{"compound": "ZrSiC2", "space_group": "P63mc, No. 186", "method": "r²SCAN", "direction-averaged hole mass mh (harmonic mean) [m₀]": 0.719, "Voigt–Reuss–Hill shear modulus [GPa]": 26.93, "Hill Young's modulus EH [GPa]": 76.60, "elastic stiffness constant C11 [GPa]": 222.2, "elastic stiffness constant C12 [GPa]": 153.1}